DFT results

At the r²SCAN+rVV10 level, GaYBa2Te5 (Cmc21) shows a main component V_zz of the EFG tensor at Y of 1.19 ×10²¹ V/m², an yttrium electric field gradient (EFG) asymmetry parameter of 0.88, a main component V_zz of the EFG tensor at Ga of -4.00 ×10²¹ V/m², a gallium electric field gradient (EFG) asymmetry parameter of 0.39, a magnitude of C_Q(Ga) of 16.5 MHz and a highest pure quadrupole resonance frequency of gallium of 8.47 MHz. At the r²SCAN level, Fe2TaB2 (I4/mmm) shows a main component V_zz of the EFG tensor at Ta of -11.2 ×10²¹ V/m², a tantalum electric field gradient (EFG) asymmetry parameter of 0.00, a magnitude of C_Q(Ta) of 860 MHz, a highest pure quadrupole resonance frequency of tantalum of 184 MHz, a main component V_zz of the EFG tensor at Fe of 0.84 ×10²¹ V/m² and an iron electric field gradient (EFG) asymmetry parameter of 0.00. According to r²SCAN, NiZr4Si4 (C2/m) has a main component V_zz of the EFG tensor at Ni of -3.86 ×10²¹ V/m², a nickel electric field gradient (EFG) asymmetry parameter of 0.71, a magnitude of C_Q(Ni) of 15.1 MHz and a highest pure quadrupole resonance frequency of nickel of 8.17 MHz. According to r²SCAN, Sr2Ni4Sn3Ge (P-4m2) has a main component V_zz of the EFG tensor at Sr of 0.87 ×10²¹ V/m², a strontium electric field gradient (EFG) asymmetry parameter of 0.48, a magnitude of C_Q(Sr) of 6.42 MHz, a highest pure quadrupole resonance frequency of strontium of 1.05 MHz, a main component V_zz of the EFG tensor at Ge of -8.23 ×10²¹ V/m² and a germanium electric field gradient (EFG) asymmetry parameter of 0.00.